Calculated properties

[PBE] Ru4Ir2CoNi (P4/mmm), 1 + 1 superlattice: heat of formation = 0.08 eV atom⁻¹